crystal	symmetry	theory	shear modulus (Hill average) [GPa]	Young's modulus (Hill average) [GPa]	elastic constant C11 [GPa]	elastic constant C12 [GPa]	elastic constant C13 [GPa]	elastic constant C33 [GPa]
N2 Sc1 Y1	#115	MACE-MPA-0+D3(BJ) (machine-learned potential)	30.12	83.67	175.7	86.82	116.0	140.8
Ag1 Cu1 Li4 P2	#160	PET-MAD-S 1.6 (machine-learned potential)	30.84	79.72	121.8	47.45	19.11	161.4